First-principles data

Pt$_2$Ni$_3$ (I4/mmm), $\mathrm{Cu_{Pt}}$, 1/10 substitution
functional: PET-OMat-S (machine-learned potential)
energy of substitution: -0.10 eV

Pt12InSn3 (P4/mmm), Pd substituting for Pt (site 1 of 5), 1 in 24
functional: r2SCAN+rVV10
energy of substitution: -0.11 eV

IrIn$_3$ (P4$_2$/mnm), $\mathrm{Ge_{In}}$ (8-fold site), 1/24 substitution
functional: PET-OMAD-S (machine-learned potential)
energy of substitution: 0.57 eV

Ta3W2 (I4/mmm), Mo substituting for W, 1 in 10
functional: PBEsol
energy of substitution: -0.20 eV

Pd$_7$CuAs$_2$ (I4/mmm), $\mathrm{Ge_{As}}$, 1/6 substitution
functional: PET-OMat-S (machine-learned potential)
energy of substitution: -0.31 eV

Hg$_2$Zn$_3$Se$_3$Te$_2$ (Cm), $\mathrm{Mg_{Zn}}$ (site 1 of 3), 1/9 substitution
functional: r2SCAN
energy of substitution: -0.91 eV

stannite Cu$_2$CdGeSe$_4$, $\mathrm{Sn_{Ge}}$, 1/8 substitution
functional: PBEsol
energy of substitution: -0.14 eV

MnAl12 (Im-3), Si substituting for Mn, 1 in 4
functional: rev-vdW-DF2
remark: doubtful: it includes the strain energy of another functional's geometry
energy of substitution: 3.19 eV

ThMn12 (I4/mmm), Mo substituting for Mn (14-fold site), 1 in 24
functional: optPBE-vdW
remark: doubtful: it includes the strain energy of another functional's geometry
energy of substitution: 0.05 eV

BSi$_2$P (I$\bar{4}$2d), $\mathrm{Ga_{B}}$, 1/10 substitution
functional: PBEsol
energy of substitution: 1.26 eV

Hf5ZrTi2N4 (P1), B substituting for N (next to 3 Hf, 2 Ti and 1 Zr), 1 in 12
functional: r2SCAN+D3(BJ)
energy of substitution: 2.73 eV

Bi$_3$SbSeTe$_5$ (R3m), $\mathrm{S_{Se}}$, 1/4 substitution
functional: PBEsol+D3(BJ)
remark: doubtful: it includes the strain energy of another functional's geometry
energy of substitution: -0.08 eV

BaLaAgS$_3$ (Cmcm), $\mathrm{Bi_{S}}$ (5-fold site), 1/18 substitution
functional: optB88-vdW
remark: doubtful: it includes the strain energy of another functional's geometry
energy of substitution: 3.53 eV

Hf$_2$TiMoN$_2$ (Amm2), $\mathrm{P_{N}}$ (next to 4 Hf, 1 Mo and 1 Ti), 1/8 substitution
functional: MS-PBEl
remark: doubtful: it includes the strain energy of another functional's geometry
energy of substitution: 2.82 eV

Cu$_2$ZnGeTe$_4$ (I$\bar{4}$), $\mathrm{Cr_{Ge}}$, 1/4 substitution
functional: PBEsol
energy of substitution: 0.82 eV

SrLaCuTe$_3$ (Cmcm), $\mathrm{Mg_{Cu}}$, 1/6 substitution
functional: LDA
remark: doubtful: it includes the strain energy of another functional's geometry
energy of substitution: -0.52 eV